| formula | space group | case | method | remark | γ_surf [J m⁻²] |
|---|---|---|---|---|---|
| ZnInAlO4 | Cmcm | (112) surface | r2SCAN meta-GGA | - | 1.19 |
| δ-TaN(110) surface | - | - | r2SCAN meta-GGA | perhaps lowered by a distortion | 1.62 |